First-principles data

BBe2CuS4 [I-4] | GGA-PBE | magnetic moment per atom: 0.00 μB/atom
Cl4MnNa [R-3], element: Mn | PBEsol+U+V | average linear-response Hubbard U: 6.29 eV | mean extended Hubbard parameter V for metal–ligand pairs (linear response): 0.31 eV | d character of the VBM (PBEsol+U+V): 1 %
Cl12H4N2Sb2 [P1] | r²SCAN+D4 | mass density: 2.53 g/cm3 | signed distance to the hull of all other phases (positive above): 187 meV atom⁻¹
NTaV [P3m1] | r²SCAN | modulus of rigidity: 134 GPa | modulus of elasticity: 343 GPa
CeMg2Si2 [P4/mmm] | GGA-PBE | E_f: -0.43 eV atom⁻¹
Sr2PbI6 [R-3m] | r²SCAN+rVV10 | volume: 44.3 Å^3/atom
B4CrDy [Pbam] | r²SCAN+rVV10 | incompressibility: 211 GPa
K4Ba3V4O15 [R-3m] | r²SCAN+U | volume: 19.2 Å^3/atom
As2NiZr2 [P63/mmc] | GGA-PBE | mass density: 7.34 g/cm3 | signed distance to the hull of all other phases (positive above): -23 meV atom⁻¹ | cohesive energy Ec: 5.65 eV atom⁻¹ | N(EF): 0.16 per eV per atom
LaRe4Sb12 [Im-3] | r²SCAN | E_f: -0.02 eV atom⁻¹
InTe2Y [R3m] | r²SCAN+rVV10 | volume: 33.7 Å^3/atom
CuMn2O5 [P-1] | r²SCAN+U | max. atomic moment: 2.58 Bohr magnetons | saturation magnetisation μ_0M_s: 0.72 T | energy gain of the FM state over the most stable alternative spin configuration: 10 meV per magnetic atom
K2S2O7 [Imm2] | HSE06 | magnetic moment per atom: 0.00 μB/atom
Cu2IrPt [P4/mmm] | GGA-PBE | magnetic moment per atom: 0.00 μB/atom
Gd2MgSn2 [P4/mbm] | r²SCAN | mass density: 7.08 g/cm3 | signed distance to the hull of all other phases (positive above): 6 meV atom⁻¹ | cohesive energy Ec: 3.96 eV atom⁻¹ | N(EF): 0.29 per eV per atom
GeLuRh [P-62m] | r²SCAN | mass density: 11.06 g/cm3 | signed distance to the hull of all other phases (positive above): 9 meV atom⁻¹ | cohesive energy Ec: 5.58 eV atom⁻¹ | N(EF): 0.33 per eV per atom
SrGe(BO3)2 [P21/c] | G₀W₀@r²SCAN | smallest direct energy gap from single-shot GW with r²SCAN orbitals and eigenvalues: 7.61 eV | direct QP gap minus fundamental QP gap (G_0W_0 from r2SCAN): 0.00 eV
YRuB3 [Cmcm], no spin | GGA-PBE | incompressibility: 136 GPa
LiMgPO4 [R3] | r²SCAN | E_f: -2.74 eV atom⁻¹
Na2SiN2 [Ibam] | r²SCAN+rVV10 | magnetic moment per atom: 0.00 μB/atom
V2InN [P63/mmc] | r²SCAN | volume: 13.6 Å^3/atom
LiVO3 [C2/m] | r²SCAN+U | mass density: 2.32 g/cm3 | signed distance to the hull of all other phases (positive above): 22 meV atom⁻¹; vs measured: LiVO3 (monoclinic, C2/c): density 3.0005 g/cm³
KLi2O4V [I-42m] | r²SCAN | calculated bandgap energy: 4.20 eV
F6HfLi2 [P-31m] | HSE06 | E_f: -3.60 eV atom⁻¹
Pt3Se4Te2 [P3m1] | optB86b-vdW | volume: 21.9 Å^3/atom
Li8O9Sb2 [C2/m] | r²SCAN | mass density: 4.07 g/cm3 | signed distance to the hull of all other phases (positive above): 23 meV atom⁻¹ | cohesive energy Ec: 4.29 eV atom⁻¹
GaMn4Y3Zn [C2/m] | r²SCAN+rVV10 | energy gain of the FM state over the most stable alternative spin configuration: -96 meV per magnetic atom
Fe3O12PdSm4 [P21/c] | a study of an altermagnet's splitting in HSE06 (with r²SCAN's k-mesh correction) (remark: from a coarse k-mesh) | mean AM spin splitting at the HSE06 level: 0.169 eV
NbIr2B2 [Cc] | GGA-PBE | magnetic moment per atom: 0.00 μB/atom
MnO5Sr4 [P-1] | r²SCAN+U | volume: 16.0 Å^3/atom
LiNiO2 [C2] | r²SCAN | volume: 8.2 Å^3/atom
As2Ca2MgMn2O2 [I-4m2] | r²SCAN | max. atomic moment: 3.99 Bohr magnetons | saturation magnetisation μ_0M_s: 0.00 T | magnitude of the spin polarisation of the Fermi-level density of states: 100 % | energy gain of the FM state over the most stable alternative spin configuration: -71 meV per magnetic atom